Relaxed structures from a DFT study of SiH3SiH2 adsorbed on Si/Ti-terminated Ti5Si3(0001)

They can include metastable forms and reference structures, such as a clean host or a free molecule. Learned potentials proposed many of the starting structures, and made any amorphous part.

A slab (H5Si38Ti54, net moment 3 μB), relaxed in rev-vdW-DF2 with the first 48 atoms held:
97
Lattice="12.894 0 0 -6.447 11.1665 0 0 0 25" pbc="T T F"
Si 6.447 0.807 6
Si 2.525 1.458 6
Si 10.369 1.458 6
Ti 0 1.858 6
Ti 4.838 2.793 6
Ti 8.056 2.793 6
Si 0 4.529 6
Si 3.922 5.18 6
Si 8.972 5.18 6
Ti 6.447 5.58 6
Ti -1.609 6.515 6
Ti 1.609 6.515 6
Si 6.447 8.251 6
Si -2.525 8.902 6
Si 2.525 8.902 6
Ti 0 9.303 6
Ti -4.838 10.237 6
Ti 4.838 10.237 6
Ti 4.298 0 7.276
Ti 8.596 0 7.276
Ti -2.149 3.722 7.276
Ti 2.149 3.722 7.276
Ti -4.298 7.444 7.276
Ti 4.298 7.444 7.276
Ti 1.609 0.929 8.552
Ti 11.285 0.929 8.552
Ti 6.447 1.864 8.552
Si 3.922 2.264 8.552
Si 8.972 2.264 8.552
Si 0 2.915 8.552
Ti 4.838 4.651 8.552
Ti 8.056 4.651 8.552
Ti 0 5.586 8.552
Si -2.525 5.987 8.552
Si 2.525 5.987 8.552
Si 6.447 6.637 8.552
Ti -1.609 8.373 8.552
Ti 1.609 8.373 8.552
Ti 6.447 9.308 8.552
Si -3.922 9.709 8.552
Si 3.922 9.709 8.552
Si 0 10.36 8.552
Ti 4.298 0 9.829
Ti 8.596 0 9.829
Ti -2.149 3.722 9.829
Ti 2.149 3.722 9.829
Ti -4.298 7.444 9.829
Ti 4.298 7.444 9.829
Ti 0 1.828 11.024
Si 6.447 0.768 11.095
Si 2.552 1.473 11.097
Si 10.341 1.474 11.098
Ti 4.867 2.804 11.084
Ti 8.027 2.804 11.081
Si 0 4.478 11.122
Si 3.898 5.192 11.08
Si 8.995 5.191 11.079
Ti 6.447 5.538 11.06
Ti -1.582 6.526 11.086
Ti 1.581 6.525 11.085
Si 6.447 8.218 11.142
Si -2.559 8.921 11.108
Si 2.558 8.92 11.107
Ti 0 9.265 11.083
Ti -4.866 10.254 11.063
Ti 4.865 10.253 11.065
Ti 4.299 0.006 12.547
Ti 8.596 0.003 12.547
Ti 2.188 3.725 12.536
Ti 10.707 3.729 12.536
Ti 4.289 7.423 12.533
Ti 8.607 7.421 12.532
Ti 1.6 0.931 13.498
Ti 11.294 0.932 13.495
Ti 6.448 1.832 13.476
Si 0 2.933 13.543
Ti 4.82 4.647 13.46
Ti 8.072 4.644 13.459
Ti 0 5.596 13.476
Ti -1.613 8.368 13.474
Ti 1.613 8.368 13.475
Si 6.447 6.564 13.631
Ti 6.448 9.244 13.61
Si -3.937 9.704 13.643
Si 3.939 9.705 13.647
Si 3.961 2.276 13.696
Si 8.935 2.275 13.692
Si -2.491 6 13.7
Si 2.492 6 13.695
Si 0 10.317 13.678
Si 0 0.116 15.283
H 6.456 8.269 15.372
H 1.303 0.942 15.561
H 11.588 0.938 15.558
Si 6.449 9.336 16.511
H -5.212 9.033 17.293
H 5.213 9.03 17.285

A slab (H5Si38Ti54, net moment 1 μB), relaxed in rev-vdW-DF2 with the first 48 atoms held:
97
Lattice="12.894 0 0 -6.447 11.1665 0 0 0 25" pbc="T T F"
Si 6.447 0.807 6
Si 2.525 1.458 6
Si 10.369 1.458 6
Ti 0 1.858 6
Ti 4.838 2.793 6
Ti 8.056 2.793 6
Si 0 4.529 6
Si 3.922 5.18 6
Si 8.972 5.18 6
Ti 6.447 5.58 6
Ti -1.609 6.515 6
Ti 1.609 6.515 6
Si 6.447 8.251 6
Si -2.525 8.902 6
Si 2.525 8.902 6
Ti 0 9.303 6
Ti -4.838 10.237 6
Ti 4.838 10.237 6
Ti 4.298 0 7.276
Ti 8.596 0 7.276
Ti -2.149 3.722 7.276
Ti 2.149 3.722 7.276
Ti -4.298 7.444 7.276
Ti 4.298 7.444 7.276
Ti 1.609 0.929 8.552
Ti 11.285 0.929 8.552
Ti 6.447 1.864 8.552
Si 3.922 2.264 8.552
Si 8.972 2.264 8.552
Si 0 2.915 8.552
Ti 4.838 4.651 8.552
Ti 8.056 4.651 8.552
Ti 0 5.586 8.552
Si -2.525 5.987 8.552
Si 2.525 5.987 8.552
Si 6.447 6.637 8.552
Ti -1.609 8.373 8.552
Ti 1.609 8.373 8.552
Ti 6.447 9.308 8.552
Si -3.922 9.709 8.552
Si 3.922 9.709 8.552
Si 0 10.36 8.552
Ti 4.298 0 9.829
Ti 8.596 0 9.829
Ti -2.149 3.722 9.829
Ti 2.149 3.722 9.829
Ti -4.298 7.444 9.829
Ti 4.298 7.444 9.829
Ti -1.591 6.542 11.022
Ti 1.591 6.542 11.021
Ti 0 9.261 11.038
Si 6.447 0.755 11.124
Si 2.55 1.47 11.091
Si 10.343 1.471 11.092
Ti 0 1.866 11.142
Ti 4.863 2.808 11.089
Ti 8.03 2.808 11.088
Si 0 4.521 11.064
Si 3.888 5.206 11.111
Si 9.005 5.205 11.111
Ti 6.447 5.548 11.082
Si 6.447 8.221 11.093
Si -2.558 8.924 11.121
Si 2.556 8.923 11.12
Ti -4.872 10.257 11.085
Ti 4.87 10.257 11.087
Ti 4.268 0.005 12.548
Ti 8.625 0.002 12.547
Ti 2.153 3.711 12.505
Ti 10.743 3.713 12.505
Ti 4.314 7.463 12.547
Ti 8.579 7.461 12.547
Ti 0 5.693 13.399
Ti 1.625 0.929 13.478
Ti 11.267 0.93 13.479
Ti 6.447 1.864 13.486
Ti 4.841 4.651 13.468
Ti 8.053 4.651 13.469
Ti 6.447 9.293 13.48
Si -2.533 5.97 13.608
Si 2.533 5.97 13.605
Ti -1.587 8.341 13.559
Ti 1.586 8.341 13.559
Si -0.001 10.366 13.584
Si 3.951 2.287 13.689
Si 8.944 2.286 13.684
Si 6.447 6.6 13.69
Si -3.951 9.723 13.695
Si 3.952 9.723 13.699
Si -0.001 2.918 13.751
Si -0.001 7.332 15.368
H -1.315 8.289 15.451
H 1.314 8.288 15.451
Si 0.008 4.506 15.638
H -1.188 4.221 16.502
H 1.21 4.222 16.493
H -0.002 7.06 16.849

A slab (H5Si38Ti54, net moment 2.3 μB), relaxed in rev-vdW-DF2 with the first 48 atoms held:
97
Lattice="12.894 0 0 -6.447 11.1665 0 0 0 25" pbc="T T F"
Si 6.447 0.807 6
Si 2.525 1.458 6
Si 10.369 1.458 6
Ti 0 1.858 6
Ti 4.838 2.793 6
Ti 8.056 2.793 6
Si 0 4.529 6
Si 3.922 5.18 6
Si 8.972 5.18 6
Ti 6.447 5.58 6
Ti -1.609 6.515 6
Ti 1.609 6.515 6
Si 6.447 8.251 6
Si -2.525 8.902 6
Si 2.525 8.902 6
Ti 0 9.303 6
Ti -4.838 10.237 6
Ti 4.838 10.237 6
Ti 4.298 0 7.276
Ti 8.596 0 7.276
Ti -2.149 3.722 7.276
Ti 2.149 3.722 7.276
Ti -4.298 7.444 7.276
Ti 4.298 7.444 7.276
Ti 1.609 0.929 8.552
Ti 11.285 0.929 8.552
Ti 6.447 1.864 8.552
Si 3.922 2.264 8.552
Si 8.972 2.264 8.552
Si 0 2.915 8.552
Ti 4.838 4.651 8.552
Ti 8.056 4.651 8.552
Ti 0 5.586 8.552
Si -2.525 5.987 8.552
Si 2.525 5.987 8.552
Si 6.447 6.637 8.552
Ti -1.609 8.373 8.552
Ti 1.609 8.373 8.552
Ti 6.447 9.308 8.552
Si -3.922 9.709 8.552
Si 3.922 9.709 8.552
Si 0 10.36 8.552
Ti 4.298 0 9.829
Ti 8.596 0 9.829
Ti -2.149 3.722 9.829
Ti 2.149 3.722 9.829
Ti -4.298 7.444 9.829
Ti 4.298 7.444 9.829
Ti 1.582 6.531 11.023
Si 6.446 0.769 11.107
Si 2.546 1.472 11.079
Si 10.334 1.478 11.096
Ti -0.006 1.828 11.084
Ti 4.86 2.812 11.086
Ti 8.024 2.812 11.081
Si 0 4.498 11.097
Si 3.877 5.206 11.122
Si 9.004 5.2 11.107
Ti 6.441 5.552 11.087
Ti -1.582 6.532 11.065
Si 6.445 8.226 11.079
Si -2.555 8.92 11.144
Si 2.552 8.918 11.097
Ti 0 9.27 11.065
Ti -4.875 10.259 11.058
Ti 4.861 10.258 11.084
Ti 4.285 0.023 12.532
Ti -2.143 3.722 12.546
Ti 2.134 3.685 12.535
Ti 8.57 7.445 12.532
Ti 4.323 7.477 12.535
Ti 2.152 11.162 12.546
Ti 1.614 0.947 13.459
Ti 11.255 0.946 13.477
Ti 6.44 1.864 13.474
Ti 4.845 4.647 13.476
Ti 8.053 4.657 13.474
Ti 0.007 5.593 13.497
Si 2.54 5.978 13.54
Ti 1.606 8.364 13.497
Ti 6.434 9.296 13.459
Si -2.522 6.003 13.645
Ti -1.667 8.407 13.61
Si -3.986 9.746 13.627
Si -0.013 10.349 13.645
Si 3.951 2.288 13.7
Si 8.936 2.285 13.673
Si -0.009 2.876 13.696
Si 6.441 6.601 13.7
Si 3.952 9.737 13.696
Si 0.099 7.387 15.282
H -2.513 8.895 15.376
H 0.163 5.846 15.56
H 1.466 8.102 15.56
Si -1.584 8.366 16.512
H -2.464 7.456 17.299
H -1.225 9.59 17.284
